1. ligand redistribution Co(CH2CHCH2)(CO)3(g) + AlH3(g) → CoH(CO)3(g) + AlH2(CH2CHCH2)(g): transition-state theory with Eckart tunneling on PBE0-D3(BJ)//ωB97X-D3(BJ) (remark: not checked against measurements) log10 of the rate constant in cm³ molecule⁻¹ s⁻¹ (100 °C, high-pressure limit) -18.8, log10 of the rate constant in cm³ molecule⁻¹ s⁻¹ (200 °C, high-pressure limit) -17.5, log10 of the rate constant in cm³ molecule⁻¹ s⁻¹ (300 °C, high-pressure limit) -16.7, log10 of the rate constant in cm³ molecule⁻¹ s⁻¹ (400 °C, high-pressure limit) -16.1
2. gas-phase reaction Si(OCH3)3(CH2CH2CH3) + cyclo[OSiH2OSiH2OSiH2] → Si(OCH3)2(CH2CH2CH3)(OSiH2OSiH2OSiH2OCH3), second reactant: a molecular model of a siloxane ring of three Si; surface modeled: silica: transition-state theory with Eckart tunneling on ωB97M-V//ωB97X-D3(BJ) (remark: not checked against measurements; a lower saddle may exist) log10 of the rate constant in cm³ molecule⁻¹ s⁻¹ (100 °C, high-pressure limit) -22.8, log10 of the rate constant in cm³ molecule⁻¹ s⁻¹ (200 °C, high-pressure limit) -21.6, log10 of the rate constant in cm³ molecule⁻¹ s⁻¹ (300 °C, high-pressure limit) -20.7, log10 of the rate constant in cm³ molecule⁻¹ s⁻¹ (400 °C, high-pressure limit) -20.1
3. vapor-phase ligand redistribution WF6 + Al(N(CH3)2)3 → W(N(CH3)2)F5 + Al(N(CH3)2)2F: transition-state theory with Eckart tunneling on PBE0-D3(BJ)//ωB97X-D3(BJ) (remark: not checked against measurements; overstated, as the saddle lies below the reactants) log10 of the rate constant in cm³ molecule⁻¹ s⁻¹ (100 °C, high-pressure limit) -14.6, log10 of the rate constant in cm³ molecule⁻¹ s⁻¹ (200 °C, high-pressure limit) -14.6, log10 of the rate constant in cm³ molecule⁻¹ s⁻¹ (300 °C, high-pressure limit) -14.7, log10 of the rate constant in cm³ molecule⁻¹ s⁻¹ (400 °C, high-pressure limit) -14.6
4. oxidative addition Pt(PF3)3(g) + HCl(g) → PtHCl(PF3)3(g): transition-state theory with Eckart tunneling on r2SCAN-D4//ωB97X-D3(BJ) (remark: the same calculation in ωB97M-V missed its lab check on rates; may be far slower at low pressure) log10 of the rate constant in cm³ molecule⁻¹ s⁻¹ (100 °C, high-pressure limit) -18.0, log10 of the rate constant in cm³ molecule⁻¹ s⁻¹ (200 °C, high-pressure limit) -17.1, log10 of the rate constant in cm³ molecule⁻¹ s⁻¹ (300 °C, high-pressure limit) -16.4, log10 of the rate constant in cm³ molecule⁻¹ s⁻¹ (400 °C, high-pressure limit) -16.0
5. AlH(CH3)2 + Si2H6 → Al(SiH3)(CH3)2 + SiH4 (silylation, gas phase): transition-state theory with Eckart tunneling on ωB97M-V//ωB97X-D3(BJ) (remark: not checked against measurements) log10 of the rate constant in cm³ molecule⁻¹ s⁻¹ (100 °C, high-pressure limit) -24.5, log10 of the rate constant in cm³ molecule⁻¹ s⁻¹ (200 °C, high-pressure limit) -22.4, log10 of the rate constant in cm³ molecule⁻¹ s⁻¹ (300 °C, high-pressure limit) -20.9, log10 of the rate constant in cm³ molecule⁻¹ s⁻¹ (400 °C, high-pressure limit) -19.9
6. ligand redistribution RuCl4(g) + BH3(g) → RuHCl3(g) + BH2Cl(g): transition-state theory with Eckart tunneling on CCSD(T)//ωB97X-D3(BJ) (remark: not checked against measurements; in ωB97M-V at 300 °C it's limited by collisions, so only an upper bound; a ground state's spin is unsure; overstated, as the saddle lies below the reactants; its basis overbinds saddles with such heavy atoms, so the barrier is probably too low) log10 of the rate constant in cm³ molecule⁻¹ s⁻¹ (100 °C, high-pressure limit) -9.2, log10 of the rate constant in cm³ molecule⁻¹ s⁻¹ (200 °C, high-pressure limit) -9.2, log10 of the rate constant in cm³ molecule⁻¹ s⁻¹ (300 °C, high-pressure limit) -9.1, log10 of the rate constant in cm³ molecule⁻¹ s⁻¹ (400 °C, high-pressure limit) -9.1
7. gas-phase reaction MoOCl4 + SiH3OH → Mo(OSiH3)(OH)Cl4, second reactant: a molecular model of a lone silanol, in its smallest model; surface modeled: silica: transition-state theory with Eckart tunneling on r2SCAN-D4//ωB97X-D3(BJ) (ωB97X-V for some structures) (remark: not checked against measurements) log10 of the rate constant in cm³ molecule⁻¹ s⁻¹ (100 °C, high-pressure limit) -24.6, log10 of the rate constant in cm³ molecule⁻¹ s⁻¹ (200 °C, high-pressure limit) -22.6, log10 of the rate constant in cm³ molecule⁻¹ s⁻¹ (300 °C, high-pressure limit) -21.1, log10 of the rate constant in cm³ molecule⁻¹ s⁻¹ (400 °C, high-pressure limit) -20.1
8. gas-phase ligand exchange SiH3N(CH3)2 + Al(C2H5)3 → SiH3CH2CH3 + Al(N(CH3)2)(C2H5)2: transition-state theory with Eckart tunneling on PBE0-D3(BJ)//ωB97X-D3(BJ) (remark: not checked against measurements; overstated, as the saddle lies below the reactants) log10 of the rate constant in cm³ molecule⁻¹ s⁻¹ (100 °C, high-pressure limit) -17.0, log10 of the rate constant in cm³ molecule⁻¹ s⁻¹ (200 °C, high-pressure limit) -17.0, log10 of the rate constant in cm³ molecule⁻¹ s⁻¹ (300 °C, high-pressure limit) -16.9, log10 of the rate constant in cm³ molecule⁻¹ s⁻¹ (400 °C, high-pressure limit) -16.8
9. gas-phase reaction between SiHF3 and atomic H yielding SiF3 and H2 by abstraction: transition-state theory with Eckart tunneling on PW6B95-D3(BJ)//ωB97X-D3(BJ) log10 of the rate constant in cm³ molecule⁻¹ s⁻¹ (100 °C, high-pressure limit) -13.2, log10 of the rate constant in cm³ molecule⁻¹ s⁻¹ (200 °C, high-pressure limit) -12.6, log10 of the rate constant in cm³ molecule⁻¹ s⁻¹ (300 °C, high-pressure limit) -12.2, log10 of the rate constant in cm³ molecule⁻¹ s⁻¹ (400 °C, high-pressure limit) -11.8
10. the gas-phase ligand exchange Ru(C2H5)Cp(CO)2 + AlI3 → RuCpI(CO)2 + Al(C2H5)I2: transition-state theory with Eckart tunneling on ωB97M-V//ωB97X-D3(BJ) (remark: not checked against measurements) log10 of the rate constant in cm³ molecule⁻¹ s⁻¹ (100 °C, high-pressure limit) -18.3, log10 of the rate constant in cm³ molecule⁻¹ s⁻¹ (200 °C, high-pressure limit) -17.9, log10 of the rate constant in cm³ molecule⁻¹ s⁻¹ (300 °C, high-pressure limit) -17.6, log10 of the rate constant in cm³ molecule⁻¹ s⁻¹ (400 °C, high-pressure limit) -17.4
11. the gas-phase protolysis TaF5 + CH3OH → Ta(CH3O)F4 + HF: transition-state theory with Eckart tunneling on ωB97M-V//ωB97X-D3(BJ) (remark: this method missed its lab check on rates; overstated, as the saddle lies below the reactants) log10 of the rate constant in cm³ molecule⁻¹ s⁻¹ (100 °C, high-pressure limit) -12.8, log10 of the rate constant in cm³ molecule⁻¹ s⁻¹ (200 °C, high-pressure limit) -13.0, log10 of the rate constant in cm³ molecule⁻¹ s⁻¹ (300 °C, high-pressure limit) -13.1, log10 of the rate constant in cm³ molecule⁻¹ s⁻¹ (400 °C, high-pressure limit) -13.2
12. formation of W(SiH2ClO)Cl5 from WOCl4 and SiH2Cl2 via gas-phase addition: transition-state theory with Eckart tunneling on PBE0-D3(BJ)//ωB97X-D3(BJ) (remark: not checked against measurements; may be far slower at low pressure) log10 of the rate constant in cm³ molecule⁻¹ s⁻¹ (100 °C, high-pressure limit) -26.8, log10 of the rate constant in cm³ molecule⁻¹ s⁻¹ (200 °C, high-pressure limit) -24.4, log10 of the rate constant in cm³ molecule⁻¹ s⁻¹ (300 °C, high-pressure limit) -22.7, log10 of the rate constant in cm³ molecule⁻¹ s⁻¹ (400 °C, high-pressure limit) -21.6
13. gas-phase reaction Si(OCH3)3(CH2CH2CH3) + Si(NH2)4 → Si(NH2)(OCH3)2(CH2CH2CH3) + Si(NH2)3(OCH3), second reactant: a molecular model of an amino group; surface modeled: silicon nitride: transition-state theory with Eckart tunneling on PBE0-D3(BJ)//ωB97X-D3(BJ) (remark: not checked against measurements; a lower saddle may exist) log10 of the rate constant in cm³ molecule⁻¹ s⁻¹ (100 °C, high-pressure limit) -28.1, log10 of the rate constant in cm³ molecule⁻¹ s⁻¹ (200 °C, high-pressure limit) -25.9, log10 of the rate constant in cm³ molecule⁻¹ s⁻¹ (300 °C, high-pressure limit) -24.4, log10 of the rate constant in cm³ molecule⁻¹ s⁻¹ (400 °C, high-pressure limit) -23.3
14. homogeneous gas-phase protolytic reaction between Rh(CH2CHCH2)3 and H2O2 producing Rh(CH2CHCH2)2(OOH) and CH3CHCH2: transition-state theory with Eckart tunneling on ωB97M-V//ωB97X-D3(BJ) (remark: this method missed its lab check on rates) log10 of the rate constant in cm³ molecule⁻¹ s⁻¹ (100 °C, high-pressure limit) -20.9, log10 of the rate constant in cm³ molecule⁻¹ s⁻¹ (200 °C, high-pressure limit) -19.7, log10 of the rate constant in cm³ molecule⁻¹ s⁻¹ (300 °C, high-pressure limit) -18.8, log10 of the rate constant in cm³ molecule⁻¹ s⁻¹ (400 °C, high-pressure limit) -18.2
15. the gas-phase ligand exchange Rh(C2H4)2(acac) + Al(CH3)3 → Rh(C2H4)2(CH3) + Al(acac)(CH3)2, acac: acetylacetonate: transition-state theory with Eckart tunneling on PW6B95-D3(BJ)//ωB97X-D3(BJ) (remark: not checked against measurements; one step's saddle wasn't found in DFT; a far lower saddle may exist; overstated, as the saddle lies below the reactants) log10 of the rate constant in cm³ molecule⁻¹ s⁻¹ (100 °C, high-pressure limit) -9.5, log10 of the rate constant in cm³ molecule⁻¹ s⁻¹ (200 °C, high-pressure limit) -9.5, log10 of the rate constant in cm³ molecule⁻¹ s⁻¹ (300 °C, high-pressure limit) -9.6, log10 of the rate constant in cm³ molecule⁻¹ s⁻¹ (400 °C, high-pressure limit) -10.1
16. the gas-phase addition WOCl4 + HI → W(OH)Cl4I: transition-state theory with Eckart tunneling on CCSD(T)//ωB97X-D3(BJ) (remark: not checked against measurements; may be far slower at low pressure; its basis overbinds saddles with such heavy atoms, so the barrier is probably too low) log10 of the rate constant in cm³ molecule⁻¹ s⁻¹ (100 °C, high-pressure limit) -26.7, log10 of the rate constant in cm³ molecule⁻¹ s⁻¹ (200 °C, high-pressure limit) -24.0, log10 of the rate constant in cm³ molecule⁻¹ s⁻¹ (300 °C, high-pressure limit) -22.2, log10 of the rate constant in cm³ molecule⁻¹ s⁻¹ (400 °C, high-pressure limit) -20.8